Calculated properties

The point defect Sn_{Si} in monoclinic GeSiZr₃ [C2/m, monoclinic] (substituted fraction x = 1/6) was studied in DFT (LDA), where its electronic DOS in a window of about ±0.4 eV centered on the Fermi energy equals 0.724 states/eV per atom. Within OFR2, tetragonal BC₃Ca₄Co₄ [I4mm, tetragonal] (remark: doubtful: it includes the strain energy of another functional's geometry) is found to have a ΔEf of -0.24 eV atom⁻¹.